Simulation summary

An O atom (bonded to 4 Zn; 2.94 Å from the defect) at an O vacancy (charge 0; the missing O was bonded to 1 Ga and 3 Zn; nearest metals Ga at 1.4 Å, Zn at 2.0 Å, Zn at 2.4 Å, Zn at 2.5 Å and Ga at 3.4 Å) in a-GaZnO (Ga:Zn = 1:2) was studied in LAK on r2SCAN geometries (remark: such values missed their lab check; a learned potential made the glass; includes a lasting rearrangement of the glass), where its ¹⁷O C_Q equals 2.39 MHz.

Within r²SCAN, an O atom (bonded to 1 In and 2 Ga; 2.78 Å from the defect) at an O vacancy (charge 0; the missing O was bonded to 3 In and 1 Ga; nearest metals In at 1.7 Å, Ga at 2.1 Å, In at 2.3 Å, In at 2.4 Å and Ga at 3.0 Å) in amorphous In-Ga oxide (In:Ga = 1:2) (remark: such values missed their lab check; a learned potential made the glass; the sign means little, as η is near 1) is found to have a ¹⁷O C_Q of 4.31 MHz and an asymmetry parameter η of the electric field gradient tensor of 0.92.

Within HSE06 on r2SCAN geometries, an O atom (bonded to 1 In and 2 Zn; 2.99 Å from the defect) at an O vacancy with one H 3.0 Å away (charge -1; as H on metal; the missing O was bonded to 1 In and 3 Zn; the metals nearest to the vacant site are Zn at 1.4 Å, Zn at 1.5 Å, In at 2.1 Å, Zn at 2.5 Å and Zn at 3.2 Å) in amorphous In-Zn oxide (In:Zn = 1:3) (remark: such values missed their lab check; a learned potential made the glass; it may ionize in a larger cell; metals trap two of the electrons, and in HSE06 such forms are almost never as stable as charge +1) is found to have a ¹⁷O C_Q of 3.45 MHz.

An O atom (bonded to 1 Ga and 2 Zn; 3.45 Å from the defect) at an O vacancy (charge 0; the missing O was bonded to 2 Ga and 1 Zn; nearest metals Ga at 1.7 Å, Zn at 1.9 Å, Ga at 2.9 Å, Ga at 3.0 Å and Ga at 3.6 Å) in a-GaZnO (Ga:Zn = 1:1) was studied in r²SCAN (remark: such values missed their lab check; a learned potential made the glass; includes a lasting rearrangement of the glass), where its ¹⁷O C_Q equals 4.90 MHz and its asymmetry parameter η of the electric field gradient tensor equals 0.60.

An O atom (bonded to 3 In and 1 Ga at 1.85 to 2.54 Å) in a-InGaO (In:Ga = 2:1) (no defects, quench #7) was studied in r2SCAN with semicore states (remark: such values missed their lab check; a learned potential made the glass), where its ¹⁷O C_Q equals 3.55 MHz.

Within HSE06 on r2SCAN geometries, an O atom (bonded to 3 In; 2.11 Å from the defect) at interstitial H (charge +1; as a hydroxyl; nearest metals Zn at 2.4 Å, In at 2.6 Å, In at 2.7 Å, In at 2.8 Å and In at 3.4 Å) in amorphous mixed oxide of indium, gallium and zinc in the atomic proportions 3:1:1 (remark: such values missed their lab check; a learned potential made the glass) is found to have a ¹⁷O C_Q of 3.49 MHz.

Within r²SCAN, an O atom (bonded to 3 Ga; 2.82 Å from the defect) at an O vacancy holding one H (charge +1; as H on metal; the missing O was bonded to 3 Ga; nearest metals Ga at 1.8 Å, Ga at 2.1 Å, Ga at 2.4 Å, Ga at 3.2 Å and Ga at 3.5 Å) in Ga2O3 in the amorphous state (remark: such values missed their lab check; a learned potential made the glass) is found to have a ¹⁷O C_Q of 6.58 MHz and an asymmetry parameter η of the electric field gradient tensor of 0.28.

An O atom (bonded to 1 In, 1 Ga and 2 Zn at 1.87 to 2.31 Å) in amorphous mixed oxide of indium, gallium and zinc in the atomic proportions 2:1:3 (no defects, quench #4) was studied in LAK on r2SCAN geometries (remark: such values missed their lab check; a learned potential made the glass; the sign means little, as η is near 1), where its ¹⁷O C_Q equals -2.69 MHz.

An O atom (bonded to 1 In and 3 Zn; 3.00 Å from the defect) at an O vacancy (charge +2; the missing O was bonded to 4 Zn; nearest metals Zn at 1.9 Å, Zn at 2.2 Å, Zn at 2.5 Å, Zn at 2.5 Å and Zn at 3.3 Å) in a-InZnO (In:Zn = 1:5) was studied in LAK on r2SCAN geometries (remark: such values missed their lab check; a learned potential made the glass), where its ¹⁷O C_Q equals -3.42 MHz.

Within LAK on r2SCAN geometries, an O atom (bonded to 1 Ga and 3 Zn at 1.88 to 2.12 Å) in a-GaZnO (Ga:Zn = 1:5) (no defects, quench #3) (remark: such values missed their lab check; a learned potential made the glass; the sign means little, as η is near 1) is found to have a ¹⁷O C_Q of -2.34 MHz.

An O atom (bonded to 2 In and 1 Ga; to 2 In and 2 Ga without the defect; 2.18 Å from the defect) at an O vacancy holding one H (charge -1; as H on metal; the missing O was bonded to 1 In, 1 Ga and 2 Zn; nearest metals Zn at 1.8 Å, Zn at 1.9 Å, Ga at 2.1 Å, In at 2.4 Å and In at 3.4 Å) in amorphous In-Ga-Zn oxide (In:Ga:Zn = 2:3:1) was studied in LAK on r2SCAN geometries (remark: such values missed their lab check; a learned potential made the glass; metals trap two of the electrons, and in HSE06 such forms are almost never as stable as charge +1; the sign means little, as η is near 1), where its ¹⁷O C_Q equals -3.56 MHz.

An O atom (bonded to 2 In and 2 Zn at 1.99 to 2.14 Å) in amorphous In-Zn oxide (In:Zn = 1:2) (defect-free, quenched sample 6) was studied in r2SCAN with semicore states (remark: such values missed their lab check; a learned potential made the glass), where its ¹⁷O C_Q equals -2.55 MHz.

Within r²SCAN, an O atom (neighbours Zn at 1.90 Å (which has 4 O), Zn at 1.92 Å (3 O), In at 2.22 Å (5 O), Zn at 2.27 Å (5 O); 3.02 Å from the defect) at interstitial H (charge -1; as H on metal; nearest metals Zn at 1.6 Å, Zn at 1.6 Å, In at 2.9 Å, In at 2.9 Å and In at 3.2 Å) in a-InZnO (In:Zn = 1:1) (remark: such values missed their lab check; a learned potential made the glass; usually not the lowest form at this charge; includes a lasting rearrangement of the glass) is found to have a ¹⁷O C_Q of 2.31 MHz and an asymmetry parameter η of the electric field gradient tensor of 0.59.

An O atom (bonded to 2 In, 1 Ga and 1 Zn; 2.52 Å from the defect) at an O vacancy holding one H (charge -1; as H on metal; the missing O was bonded to 1 In, 2 Ga and 1 Zn; nearest metals Ga at 1.8 Å, In at 1.9 Å, Ga at 2.3 Å, Zn at 2.3 Å and Ga at 3.5 Å) in amorphous In-Ga-Zn oxide (In:Ga:Zn = 3:2:1) was studied in HSE06 on r2SCAN geometries (remark: such values missed their lab check; a learned potential made the glass; metals trap two of the electrons, and in HSE06 such forms are almost never as stable as charge +1), where its ¹⁷O C_Q equals 2.56 MHz.

Within r²SCAN, an O atom (bonded to 3 In; 2.73 Å from the defect) at an O vacancy (charge +2; the missing O was bonded to 3 In and 1 Zn; nearest metals Zn at 2.0 Å, In at 2.4 Å, In at 2.5 Å, In at 2.6 Å and In at 3.3 Å) in a-InZnO (In:Zn = 2:1) (remark: such values missed their lab check; a learned potential made the glass) is found to have a ¹⁷O C_Q of -5.00 MHz and an asymmetry parameter η of the electric field gradient tensor of 0.82.

Within r2SCAN with semicore states, an O atom (bonded to 2 Ga and 2 Zn at 1.86 to 2.18 Å) in amorphous mixed oxide of indium, gallium and zinc in the atomic proportions 1:3:2 (no defects, quench #6) (remark: such values missed their lab check; a learned potential made the glass) is found to have a ¹⁷O C_Q of -2.80 MHz.

An O atom (bonded to 4 In at 2.07 to 2.46 Å) in amorphous mixed oxide of indium, gallium and zinc in the atomic proportions 5:1:3 (no defects, quench #5) was studied in LAK on r2SCAN geometries (remark: such values missed their lab check; a learned potential made the glass), where its ¹⁷O C_Q equals 1.76 MHz.

An O atom (bonded to 3 Ga at 1.84 to 1.88 Å) (the lower in coupling of 2 such) in a-InGaO (In:Ga = 1:5) (no defects, quench #6) was studied in LAK on r2SCAN geometries (remark: such values missed their lab check; a learned potential made the glass), where its ¹⁷O C_Q equals 5.03 MHz.

Within LAK on r2SCAN geometries, an O atom (bonded to 2 Ga and 2 Zn; 2.21 Å from the defect) at an O vacancy with two H 3.4 and 5.8 Å away (charge +2; as one H on metal and a hydroxyl; the missing O was bonded to 2 Ga and 1 Zn; the metals nearest to the vacant site are Ga at 1.7 Å, Ga at 2.0 Å, Zn at 2.2 Å, Ga at 3.3 Å and Zn at 3.4 Å) in a-GaZnO (Ga:Zn = 2:1) (remark: such values missed their lab check; a learned potential made the glass; includes a lasting rearrangement of the glass) is found to have a ¹⁷O C_Q of 2.54 MHz.

An O atom (bonded to 3 Ga at 1.86 to 1.94 Å) in a-GaZnO (Ga:Zn = 5:1) (no defects, quench #3) was studied in LAK on r2SCAN geometries (remark: such values missed their lab check; a learned potential made the glass; the sign means little, as η is near 1), where its ¹⁷O C_Q equals -4.81 MHz.

Within LAK on r2SCAN geometries, an O atom (bonded to 1 In and 2 Ga; 2.86 Å from the defect) at an O vacancy (charge +2; the missing O was bonded to 2 In and 1 Ga; nearest metals In at 2.5 Å, Ga at 2.6 Å, In at 2.6 Å, In at 3.2 Å and In at 3.5 Å) in amorphous mixed oxide of indium, gallium and zinc in the atomic proportions 4:1:1 (remark: such values missed their lab check; a learned potential made the glass; the sign means little, as η is near 1) is found to have a ¹⁷O C_Q of -2.80 MHz.

An O atom (bonded to 4 In; 3.43 Å from the defect) at interstitial H (charge +1; as a hydroxyl; nearest metals In at 2.7 Å, In at 2.7 Å, In at 2.7 Å, In at 3.2 Å and In at 3.8 Å) in In2O3 in the amorphous state was studied in r²SCAN (remark: such values missed their lab check; a learned potential made the glass; the structure isn't a minimum in HSE06), where its ¹⁷O C_Q equals 2.69 MHz and its asymmetry parameter η of the electric field gradient tensor equals 0.70.

An O atom (bonded to 4 In; to 3 In without the defect; 3.90 Å from the defect) at an O vacancy with one H 2.2 Å away (charge -1; as H on metal; the missing O was bonded to 2 In and 2 Ga; the metals nearest to the vacant site are In at 1.5 Å, Zn at 1.7 Å, In at 2.3 Å, Ga at 2.8 Å and Ga at 3.7 Å) in amorphous mixed oxide of indium, gallium and zinc in the atomic proportions 4:2:3 was studied in r²SCAN (remark: such values missed their lab check; a learned potential made the glass; metals trap two of the electrons, and in HSE06 such forms are almost never as stable as charge +1; the sign means little, as η is near 1), where its ¹⁷O C_Q equals -2.61 MHz and its asymmetry parameter η of the electric field gradient tensor equals 0.98.

An O atom (bonded to 3 In and 1 Ga; 3.66 Å from the defect) at two interstitial H from a split H2 (charge 0; as one H on metal and a hydroxyl; the metals nearest to either H are Zn at 1.9 Å, In at 1.9 Å, Ga at 2.4 Å, In at 2.5 Å and Zn at 3.2 Å) in a-InGaZnO4 (low density, 4.75 g/cc) was studied in r²SCAN (remark: such values missed their lab check; a learned potential made the glass), where its ¹⁷O C_Q equals -2.64 MHz and its asymmetry parameter η of the electric field gradient tensor equals 0.53.